Simulation summary

compound  symmetry  system  theory  average screening-induced shift of the platinum 4f7/2 level [eV]
PaPtP (protactinium platinum phosphide)  I41md  element: Pt  DFT-r2SCAN  0.68
BaPt2P4  I4/mmm  element: Pt  DFT-r2SCAN  0.67